Simulation summary

r²SCAN-D4/SMD//B3LYP-D4 predicts that Si–N bond cleavage by aqueous OH⁻ in the silicon nitride cluster model Si(NH2)2(OH)-NH2 (3 additional explicit H₂O, etchant at 1 mol L⁻¹, associative reaction path) (remark: this method missed its lab check) has a complexation free energy at 25 °C (reactant complex minus separated reactants) of 0.3 kJ/mol, a ΔG_TS1 referenced to the separate reactants (Si–O bond making and H transfer, T = 25 °C) of 60.4 kJ/mol, a free-energy difference at 25 °C (first intermediate, an adduct, minus separated reactants) of 27.1 kJ/mol, a ΔG(separated reactants → TS2) at 25 °C (H transfer) of 30.4 kJ/mol, a relative Gibbs energy of the adduct INT2 (25 °C, separated reactants as zero) of 10.4 kJ/mol and a ΔG‡ for Si-N bond cleavage via TS3 measured from the separated reactants at 25 °C of 12.7 kJ/mol.
r²SCAN ΔSCF gives an O atom (of a hydroxyl; neighbours Zn at 2.06 Å (which has 4 O), In at 2.11 Å (5 O), Zn at 2.26 Å (5 O); H at 0.978 Å; 0.98 Å from the defect) at interstitial H (charge +1; as a hydroxyl; nearest metals Zn at 2.2 Å, Ga at 2.4 Å, Zn at 2.6 Å, Zn at 2.7 Å and In at 2.7 Å) in amorphous InGaZnO4 (cooled at 270 K/ps) (remark: a learned potential made the glass; without the cell's charged background, about 0.2 eV higher per unit of positive charge) a ΔBE(O 1s) relative to the O mean in the defect-free film of 1.24 eV.
DFT-r2SCAN gives regular Al–O bond near the interface between amorphous Al2O3 and amorphous HfO2 on top of it (0.3 Å into the amorphous Al2O3 from interface 2, total charge 0, reaction: Al-O + H2O → Al-OH + H-O) (remark: one path at one site in one model; not checked against measurements) a ΔE_IS vs. neutral site + H2O(g) of 0.01 eV, a transition-state energy relative to the isolated neutral site and gas-phase H2O of 0.90 eV and an energy change from the isolated neutral site and gaseous H2O to the final state of 0.83 eV.
harmonic transition-state theory on RPBE//rev-vdW-DF2 predicts that the step in which adsorbed NiCl2 and adsorbed SiCl3 react to give adsorbed NiCl and adsorbed SiCl4 on Ni/Si-terminated NiSi(111) (remark: further bonds break past the saddle) has a base-10 logarithm of the per-site reverse rate constant in s⁻¹ at 300 °C and unit coverages of 10.5.
r²SCAN+rVV10 predicts that the band of the twist of SiH2 bonded to two Si (mixed with the wag of SiH2 bonded to two Si; one mode per cell) at the reacting site after the step Si2H6(g) → Si2H5* + H* (at the two atoms of one dimer (bare Si and bare Si)) on clean Si0.75Ge0.25(001)-2×1 (2.4 nm² cell) (remark: the product may have lower forms) has a share of the assigned vibration in the band of 41 %.
optB88-vdW//r²SCAN+rVV10 predicts that the reaction Hf(OtBu)4 → Hf(OtBu)3* + OtBu* (Hf(OtBu)4 = tetrakis(tert-butoxo)hafnium) at a full inhibitor layer of acetic acid (bound by AcOH → C2H3O2* + ½ H2; 7.6 per nm²), less one molecule per cell, on bare Ru(0001) (1.57 nm² cell) (remark: not checked against measurements; from a constrained structure, not a true saddle) has a transition-state energy referenced to the reactants at infinite separation of 2.88 eV, a reaction barrier from the adsorbed state of 3.89 eV and a TS energy on the inhibited surface relative to that on the uninhibited surface, each at its best site of 4.80 eV.
LC-ωPBE-D3(BJ)/SMD//B3LYP-D4 gives Si–N bond cleavage by aqueous HF2⁻ in the silicon nitride cluster model Si(NH2)(OH)2-NH2 (3 additional explicit H₂O, etchant at 1 mol L⁻¹, associative reaction path) (remark: this method missed its lab check; the change with temperature is unreliable; ωB97M-V's Si-N barriers are far below those from measured etch rates) a decadic logarithm of the Eyring–Polanyi rate per bond in s⁻¹ at 80 °C with etchant at 1 mol dm⁻³ of 5.1.
r²SCAN+rVV10 predicts that Ca single atom on pristine 1T-phase SnS2 monolayer, free-standing (remark: not checked against measurements; a trap on the path costs more to leave) has a barrier to cross the sheet from its landing position of 2.12 eV.
ωB97M-V//ωB97X-D3(BJ) predicts that gaseous SiFBrI (name: bromofluoroiodosilyl radical) has an IE_ad of 7.67 eV.
LDA + Kubo-Greenwood on PBEsol geometries predicts that random substitution of aluminum by scandium in scandium trialuminide (Pm-3m, #221) (Al-site fraction 8%, overall site fraction 5.8/100, no phonons, direction-averaged) (remark: not checked against measurements) has a ρ_res of 90.1 μΩ cm and a ratio of residual resistivity ρ_0 to defect content of 16 μΩ cm per % of sites.
scalar-relativistic r²SCAN predicts that the Pt–Au pair (neutral atoms, isolated) (lowest of the calculated electronic states) has a HOMO energy at 1 Å of -5.71 eV, a HOMO energy at 1.1 Å of -5.22 eV, a HOMO energy at 1.2 Å of -5.27 eV, a HOMO energy at 1.3 Å of -4.45 eV, a HOMO energy at 1.4 Å of -4.10 eV and a HOMO energy at 1.5 Å of -4.39 eV.
ωB97M-V//r²SCAN+rVV10 predicts that adsorbed Si2Cl6 on unpassivated Si(100) with a p(2×2) buckled-dimer reconstruction (adsorbed without dissociation, 0.85/nm²) (remark: the same calculation in r2SCAN+rVV10 missed its lab check; at best metastable, as a reacted form is lower in r2SCAN+rVV10) has an adsorption energy, defined as E(adsorbate/surface) − E(surface) − E(free adsorbate) of -1.40 eV.
RPBE//rev-vdW-DF2 predicts that Pt2Al3 (P-3m1) has a Δ_fH at T = 298 K within the harmonic approximation of -0.977 eV atom⁻¹.
scalar-relativistic r²SCAN gives the Cl–Sc pair (neutral atoms, isolated) (spin-polarized (unrestricted), lowest state found) a net number of unpaired spins at a separation of 0.6 Å of 4, a net number of unpaired spins at a separation of 0.8 Å of 4, a net number of unpaired spins at a separation of 0.9 Å of 4, a net number of unpaired spins at a separation of 1 Å of 4, a net number of unpaired spins at a separation of 1.2 Å of 2 and a net number of unpaired spins at a separation of 1.3 Å of 0.00.
r²SCAN+rVV10 predicts that SiHMe3 adsorbed on bare β-Ga2O3(010) (coverage 0.73 per nm², reacted: split into SiC3H9 (on O) and H (on Ga), 1 Si-H bond opened) (remark: not checked against measurements; the surface is metastable, as it has a lower form; other products may be lower) has an E_ads for reactive adsorption from the gas phase (negative if exothermic) of -3.05 eV.
DFT (LDA) gives layered hexagonal GaN doped with 41.7 cat% Sc, held flat (lattice-matched in plane to wurtzite (0001), biaxially strained by +2%, one SQS supercell (Ga28Sc20N48)) (remark: not checked against measurements) an a lattice parameter of 3.369 angstrom and a unit-cell edge c of 4.588 angstrom.